Within DFT (PBE), WTi2VO8 in C2/m (+0.5% (010) biaxial strain) is found to have a net magnetic moment of 0.2 μB/atom. Within DFT (r2SCAN), Pb2SrTi3O9 in Amm2 is found to have a calculated band gap of 2.4 eV. Ga3Al2P5 in R3m was studied in r²SCAN+D4, where its calculated band gap equals 1.8 eV. Within PBE+D3(BJ), beta-Ge3N4 in P63/m (+1.5% biaxial strain in the (0001) plane) is found to have a calculated band gap of 1.8 eV.